r2SCAN+rVV10 run on P4/nmm NdOBr(001) on F-43m GaAs(100) finished: work per unit area to separate the interface into two free surfaces = 0.380 J m⁻², minimum distance across the interface d_min = 3.05 Å, dipole-induced potential shift at the interface = -0.361 eV
r2SCAN+rVV10 run on Ti-Cu-Bi compound Ti5CuBi3 (P6_3/mcm, #193) finished: compression modulus = 117 GPa